DFT results

Task: estimate the SevenNet-0 (machine-learned potential) result for Al2SnTe [#122].
Answer: isotropic shear modulus μ (Hill approximation) 11.83 GPa, E_VRH 32.33 GPa, second-order elastic constant C11 53.03 GPa, second-order elastic constant C12 33.44 GPa, second-order elastic constant C13 34.37 GPa and second-order elastic constant C33 52.73 GPa

Q: What does MEAM (force field) give for Co4Fe3Ni [#115]?
A: The isotropic shear modulus μ (Hill approximation) is 69.95 GPa, the E_VRH is 188.2 GPa, the second-order elastic constant C11 is 247.5 GPa, the second-order elastic constant C12 is 190.1 GPa, the second-order elastic constant C13 is 172.7 GPa and the second-order elastic constant C33 is 254.3 GPa.